r²SCAN+U predicts that TiMn$_3$O$_8$ in P$\bar{1}$, No. 2 has a K$_0$ of 180 GPa. DFT (r2SCAN) gives MgMoO4 in F-43m a high-frequency dielectric constant of 2.04, a lowest optical phonon frequency at Γ of 40 cm^-1 and a highest phonon frequency at Γ with the non-analytical term correction of 1013 cm^-1. DFT (r2SCAN) gives Zn$_2$AuLi in Fm$\bar{3}$m, No. 225 a G of 28 GPa and a modulus of elasticity of 76 GPa. r²SCAN, from the Fermi surface predicts that NaY2SeS2 in P63/mmc has an average plasma frequency of 2.80 eV. DFT (r2SCAN) predicts that Cu5Te4 in Pmm2 has a r.m.s. velocity on the Fermi surface of 6.23 10⁵ m/s, an ω$_p$ (E ∥ a) of 4.94 eV, an intraband plasma frequency for b-axis polarisation of 4.95 eV and an ω$_p$,c of 0.92 eV. Meep, on r²SCAN gives Re3H in R-3c (gap: HSE06) a mask-induced best-focus difference between two pitches of 10.5 nm and a contrast of the reticle's dense line/space pattern of 90.6 %. DFT (r2SCAN) gives Au$_3$Cs$_2$ in Immm, No. 71 a second-highest principal plasma energy divided by the highest of 0.95, a solar absorptivity of a planar surface of 62 %, a plasmonic quality factor −ε$_1$/ε$_2$ at 1550 nm of 1.30, a 1550 nm reflectivity of 59 % and a reflectance difference between polarizations at 1550 nm of 68 points. DFT (r2SCAN) predicts that the ZnPdSc (021) surface in Cmcm, No. 63 has a surface energy per unit area of 1.46 J/m2. G₀W₀@r²SCAN gives LiMoO3 in R3c a G0W0/r2SCAN relative band narrowing at E$_F$ of 10 %, a G0W0 occupied bandwidth (r2SCAN starting point) of 1.00 eV and a quasiparticle residue Z$_F$ at the Fermi surface in G₀W₀ starting from r2SCAN of 0.61. DFT (r2SCAN) gives LiBa4CeCd4P7 in R3m a K$_0$ of 55 GPa. DFT (r2SCAN) predicts that NiP2 in Pnnm (spin-orbit: if heavy) has a ρ$_{ph}$(300 K) along the best-conducting direction (r2SCAN, SOC-corrected where applicable) of 15.35 uOhm cm, a resistivity anisotropy ρ$_{max}$/ρ$_{min}$ (r2SCAN, with any spin-orbit correction) of 1.36, a Ziman resistivity ρ$_e$-ph at T = 77 K of 1.39 uOhm cm, a phonon-limited TCR at room temperature (r2SCAN, including any SOC correction) of 0.429 % per K, a r2SCAN Drude scattering time τ of electrons at room temperature, including any SOC correction of 41.5 fs and an unscreened free-carrier plasma energy (r2SCAN meta-GGA, any SOC correction included) of 2.58 eV. Ziman's formula (on r²SCAN's electron-phonon coupling, with PBEsol's spin-orbit correction) predicts that HfTi3OsIr3Sb4 in R3m (spin-orbit: if heavy) has a phonon-limited TCR at room temperature (r2SCAN, including any SOC correction) of 0.376 % per K.